r²SCAN+rVV10 predicts that an isolated slab with 8 metal-atom layers built from bulk ferroelectric Pca21 ZrO2 in the (111) orientation (P ∥ c, F⁻(ads) on the P+ face and substitutional F_O on the P− face, 1 of each per 46 Å² cell) (remark: not checked against measurements) has a surface stress fxx (x along the 7.17 Å cell edge, tensile > 0) of 4.98 N/m, a surface stress component perpendicular to the 7.17 Å axis (positive in tension) of 3.04 N/m and an absolute off-diagonal component of the surface stress tensor, with one axis along the 7.17 Å cell edge of 0.22 N/m.